DFT results

compound & symmetry & case & experiment & method & remark & result \\
\hline
α-MoNiO4 & - & Ta_Mo defect (site 1 of 2), 1/4 substitution & - & r2SCAN & - & cell parameter a 9.473 Å; b 8.746 Å; c lattice constant 7.671 Å; average bond length at the dopant site (4 nearest neighbors) 1.900 Å; relative variation of the volume per atom -0.377 % \\
VMn2Al5 & I4/mmm & Re substituting for Mn, 1 in 8 & - & PBEsol & - & cell parameter a 3.823 Å; c lattice constant 15.07 Å; average bond length at the dopant site (12 nearest neighbors) 2.649 Å; relative variation of the volume per atom 1.257 % \\
kesterite Cu2ZnGeTe4 & - & B substituting for Zn, 1 in 5 & - & r2SCAN & - & cell parameter a 5.997 Å; c lattice constant 11.94 Å; average bond length at the dopant site (4 nearest neighbors) 2.339 Å; relative variation of the volume per atom -1.328 % \\
cinnabar (HgS) & P3221 & - & a = 4.145, c = 9.496 Å (cinnabar) & r2SCAN+D3(BJ) & doubtful: two programs disagree under rev-vdW-DF2 & cell parameter a 4.185 Å \\
CaCr2HfO6 & R3 & - & - & r2SCAN & - & cell parameter a 5.283 Å; c lattice constant 13.69 Å \\
Al2In2As3Sb & Amm2 & - & - & r2SCAN & - & cell parameter a 4.234 Å; b 8.516 Å; c lattice constant 12.02 Å \\
Y8ZnAs3Te4 & R-3m & Si substituting for As, 1 in 6 & - & r2SCAN & - & cell parameter a 8.429 Å; c lattice constant 21.19 Å; average bond length at the dopant site (6 nearest neighbors) 2.871 Å; relative variation of the volume per atom 0.238 % \\
SrHfB2C2 & P-3m1 & P substituting for C, 1 in 8 & - & r2SCAN & - & cell parameter a 3.019 Å; c lattice constant 8.295 Å; average bond length at the dopant site (3 nearest neighbors) 1.911 Å; relative variation of the volume per atom 4.867 % \\
CuPt4Se8 & R-3m & - & - & r2SCAN & - & cell parameter a 7.416 Å; c lattice constant 17.91 Å \\
Hf6N2O & P-31m & P_N defect, 1/6 substitution & - & r2SCAN & - & cell parameter a 5.644 Å; c lattice constant 5.154 Å; average bond length at the dopant site (6 nearest neighbors) 2.452 Å; relative variation of the volume per atom 3.392 % \\
Pb3Sn2SeTe4 & I4/mmm & - & - & r2SCAN & - & cell parameter a 4.531 Å; c lattice constant 32.00 Å; ρ_calc 7.323 g/cm^3; average nearest-neighbour interatomic distance 3.154 Å; smallest interatomic separation 3.047 Å \\
Ag3Pt & Pm-3m & Zn_Pt defect, 1/8 substitution & - & r2SCAN & - & cell parameter a 4.048 Å; average bond length at the dopant site (12 nearest neighbors) 2.852 Å; relative variation of the volume per atom -0.282 % \\
Zn2Hg2CdS5 & R3m & Al_Cd defect, 1/4 substitution & - & r2SCAN & - & cell parameter a 3.973 Å; c lattice constant 50.40 Å; average bond length at the dopant site (4 nearest neighbors) 2.279 Å; relative variation of the volume per atom -0.990 % \\
Nb5Se4 & I4/m & - & a = 9.868, c = 3.447 Å (Ti5Te4 type, single crystal, single-crystal X-ray diffraction) & r2SCAN & - & cell parameter a 9.940 Å; c lattice constant 3.446 Å; ρ_calc 7.613 g/cm^3; average nearest-neighbour interatomic distance 2.637 Å; mean interatomic distance between niobium and its 7 nearest neighbouring atoms 2.751 Å \\
ZrScN2 & R-3m & O_N defect, 1/14 substitution & - & r2SCAN & - & cell parameter a 3.208 Å; c lattice constant 15.75 Å; average bond length at the dopant site (6 nearest neighbors) 2.320 Å; relative variation of the volume per atom -0.115 % \\
Zn12Lu & C2/m & In_Zn defect (10-fold site), 1/24 substitution & - & r2SCAN & - & cell parameter a 10.16 Å; b 8.735 Å; c lattice constant 5.247 Å; average bond length at the dopant site (10 nearest neighbors) 2.760 Å; relative variation of the volume per atom 3.360 % \\
NiAs-type CuSn & P63/mmc & Au_Cu defect, 1/16 substitution & - & r2SCAN & - & cell parameter a 4.151 Å; c lattice constant 5.068 Å; average bond length at the dopant site (8 nearest neighbors) 2.750 Å; relative variation of the volume per atom 1.552 % \\
CsCO & I4/mmm & - & - & HSE06 & - & cell parameter a 4.403 Å; c lattice constant 13.58 Å; ρ_calc 4.060 g/cm^3; average nearest-neighbour interatomic distance 1.839 Å; mean interatomic distance between cesium and its 9 nearest neighbouring atoms 3.211 Å \\
AlCuNiTi & - & (110) surface slab, ≈8-Å-thick layer & - & PBEsol & - & cell parameter a 4.163 Å; b 5.888 Å; average nearest-neighbour interatomic distance 2.472 Å; distance between the outermost atomic planes 6.348 Å \\
Ca2CdBi2 & Cmc21 & - & - & r2SCAN & - & cell parameter a 4.726 Å; b 17.78 Å; c lattice constant 7.502 Å \\
Fr2CuF6 & Fm-3m & - & - & r2SCAN & - & cell parameter a 9.123 Å \\
GaIn5As2Sb4 & C2 & - & - & r2SCAN & - & cell parameter a 14.19 Å; b 6.323 Å; c lattice constant 8.955 Å; ρ_calc 5.578 g/cm^3; average nearest-neighbour interatomic distance 2.657 Å; interaxial angle β in the conventional cell 108.4 deg \\
PdLi2Sb & F-43m & - & - & r2SCAN & - & cell parameter a 6.343 Å \\
Te & Pm-3m & Se_Te defect, 1/64 substitution & - & r2SCAN & - & cell parameter a 3.185 Å; average bond length at the dopant site (6 nearest neighbors) 3.124 Å; relative variation of the volume per atom -0.454 % \\